At the r2SCAN+rVV10 level, monoclinic C6H10N2Na2O10S2Zn (P21/c) shows an average Na Bader charge of 0.90 e, an average Zn Bader charge of 1.37 e, an average C Bader charge of 0.65 e, an average O Bader charge of -1.37 e, an average N Bader charge of -1.16 e and an average H Bader charge of 0.23 e. At the r2SCAN+U+rVV10 level, monoclinic Mn3F8 (Cc) shows an average Mn Bader charge of 1.91 e and an average F Bader charge of -0.72 e. According to r2SCAN, orthorhombic CaY2Pd (Cmcm) has an average Ca Bader charge of 1.21 e, an average Y Bader charge of 0.70 e and an average Pd Bader charge of -2.60 e. According to r2SCAN+rVV10, monoclinic Pb2ZnCl6 (C2/c) has an average Pb Bader charge of 1.36 e, an average Zn Bader charge of 1.19 e and an average Cl Bader charge of -0.65 e.